GGA-PBE predicts that neutral V$_{Cl}$ in a sheet of Cl$_2$Co (36-atom cell) has a net spin magnetic moment per cell of 35 μ_B and a largest on-site spin moment of 2.483 μ_B. DFT-LDA gives the (010) face of ordered Sr$_{0.6}$Ca$_{0.4}$O (space group C2/m, monoclinic) (5.2 Å film) a mean nearest-neighbour distance of 2.308 Å, a separation of the film's two opposite outermost atomic planes of 3.451 Å and a separation of the closest pair of atoms of 2.201 Å. PET-OMat-S (machine-learned potential) predicts that Co$_2$Fe$_3$Ni (space group P4/mmm, tetragonal) (remark: without LO-TO splitting) has a highest phonon wavenumber at q = 0 (without LO–TO splitting) of 247 1/cm. GGA-PBEsol predicts that HLi$_4$N (space group I4$_1$/a, tetragonal) has a heat of formation of -0.44 eV/atom.